DFT results

Crystal & Space group & System & Theory & Remark & Result \\
\hline
CdSnZn2Te4 & I-4 & ε_biax = +0.75% in the (001) plane & DFT-PBEsol & - & E(ε) − E(0) 0.349 meV per atom; direction-averaged in-plane stress σ_ip (positive for tension) 0.238 GPa \\
YWO4 & Cmmm & +3% biaxial strain parallel to (010), zero out-of-plane strain & SevenNet-l3i5 (machine-learned potential) & - & E(ε) − E(0) 35.09 meV per atom; direction-averaged in-plane stress σ_ip (positive for tension) 12.81 GPa \\
Li2CaAg2P2 & R-3m & ε_biax = -2.4% in the (10-10) plane & PET-MAD-S 1.6 (machine-learned potential) & - & E(ε) − E(0) 7.285 meV per atom; direction-averaged in-plane stress σ_ip (positive for tension) -2.831 GPa \\
ZrTaNb6 & Amm2 & shear strain of +2.4% between the [001] and [010] directions & PET-OMAD-S (machine-learned potential) & - & E(ε) − E(0) 0.416 meV per atom; σ_shear 0.295 GPa \\
Sr2LaFe3O9 & P-3m1 & ε_biax = +0.5% in the (0001) plane & SevenNet-l3i5 (machine-learned potential) & - & E(ε) − E(0) 0.447 meV per atom; direction-averaged in-plane stress σ_ip (positive for tension) 1.132 GPa \\
Ag2Te2Se & C2/m & ε_biax = -3% in the (001) plane & DFT-r2SCAN & doubtful & E(ε) − E(0) 7.352 meV per atom \\
Pb2CdSSe2 & I4mm & ε_biax = +0.8% in the (001) plane & PET-MAD-S 1.6 (machine-learned potential) & - & E(ε) − E(0) 1.168 meV per atom; direction-averaged in-plane stress σ_ip (positive for tension) 0.861 GPa \\
L12 Fe3Ge & - & ε_biax = +3% in the (001) plane & MACE-MPA-0 (machine-learned potential) & - & E(ε) − E(0) 6.051 meV per atom; direction-averaged in-plane stress σ_ip (positive for tension) 1.888 GPa \\